With r2SCAN, we obtain for Al2O3 (alumina) (R-3c, No. 167) (α-Al2O3 structure type, biaxial tension, ε_xx = ε_yy, σ_zz = 0, z ⊥ (11-20)) a lowest phonon frequency at 6% biaxial strain (small-supercell wavevectors, translational modes excluded, negative if imaginary) of 5.33 THz and a lowest phonon frequency at 8% biaxial strain (small-supercell wavevectors, translational modes excluded, negative if imaginary) of 4.24 THz.
Calculations on an S atom (in CH3O2S; bonded to 2 O and C) of reacted MeSO3H (split into CH3O2S (on Ti) and OH (on Ti)) on bare TiN(100) (coverage 0.86 per nm²) with RPBE ΔSCF on r2SCAN+rVV10 geometries (remark: not checked against measurements; other products may be lower) yield a core-level S 2p3/2 binding-energy shift (relative to S bonded to 3 O and C in gaseous MeSO3H, after adding the adsorbate-free surface's work function) of -5.10 eV.
Calculations on an O atom (bonded to 3 In and 1 Ga; 2.52 Å from the defect) at an O vacancy holding two H (charge 0; as two H on metals; the missing O was bonded to 1 In and 2 Ga; nearest metals Ga at 1.9 Å, Ga at 2.0 Å, In at 2.2 Å, In at 3.5 Å and Ga at 3.7 Å) in a-InGaO (In:Ga = 1:1) with r2SCAN (remark: such values missed their lab check; a learned potential made the glass) yield a ¹⁷O quadrupole coupling C_Q (eQV_zz/h) of 3.09 MHz and a η_Q of 0.57.
Calculations on H⁻ formation from gaseous InH2Br by electron-induced ion-pair dissociation, leaving InHBr⁺ with CCSD(T)//ωB97X-D3(BJ) (remark: not checked against measurements) yield a minimum energy thermochemically required for the reaction at 0 K of 9.45 eV.
Calculations on MoCl5 adsorbed on a full inhibitor layer of (dimethylamino)trimethylsilane (bound by SiMe3(NMe2) + H* → SiC3H9* + C2H7N; 2.5 per nm²), less one molecule per cell, on disordered RuO2 layer on Ru(0001), with 3.8 OH per nm² (a model of ruthenium's native oxide) (1.57 nm² cell) with r2SCAN+rVV10 (remark: not checked against measurements; includes a rearrangement of the surface; one patch of a glass that a learned potential made) yield an energy change on adsorption of the intact molecule (negative if bound) of -1.54 eV.
With DD-RSH-CAM, we obtain for a chlorine interstitial in ordered inverse spinel zinc orthostannate (P4122, No. 91) (remark: a lower state may be missing; the carriers may be the host's own; a charge may not be stable; the host's gap may be too wide; this method missed its lab check) an E(3+/+) - E_VBM of 0.92 eV and an E_CBM - E(3+/+) of 3.86 eV.
With a mean-field microkinetic model on RPBE//rev-vdW-DF2 (worse than guessing on published processes), we obtain for thermal-mode ALD Mo on Mo(110) (precursor: Mo(CH2CHCHCH2)3, co-reactant: H2O2) (doses: 10 Pa for 2 s then 100 Pa for 10 s, with 5 s purges) (remark: this model missed its lab check; depends on steps whose barriers are unknown; the precursor already loosens a ligand as it lands; the model has no sink for the precursor's carbon, so any that stays limits growth; saturation is unsure, as dense layers rebuild the surface; self-limited growth, with solid Mo4O11 favoured) a net growth per cycle (GPC) of Mo at 300 °C of 1.2 atoms/nm².
With r2SCAN+rVV10, we obtain for Pca2₁ HfO2 with Ce on 6.25% of cation sites, the dopants filling neighbouring cation planes one after another along b (fully relaxed Hf30Ce2O64 supercell) (remark: not checked against measurements) a bulk modulus (Voigt–Reuss–Hill average) of 224 GPa and a Hill-averaged shear modulus of 116 GPa.